Calculated properties

vdW-DF2 run on dimethylamine, (CH3)2NH, on the bare Rh (111) face, coverage 1.01 per nm², intact finished: shortest bond from adsorbate N to surface Rh = 2.27 Å